DFT results

[DD-RSH-CAM] diamond-cubic Ge, W_i (remark: a lower state may be missing; a further charge may be stable; this method missed its lab check): minimum stable charge state = 0.00 e
[r²SCAN with HSE06 band edges] B3 AlP, Ru_i (remark: a lower state may be missing; a further charge may be stable; a charge may not be stable): minimum stable charge state = -2 e
[DD-RSH-CAM] ordered Sc0.125Al0.875N (Cm), O_i, ordered phase of the alloy (remark: a lower state may be missing; this method missed its lab check): minimum stable charge state = -2 e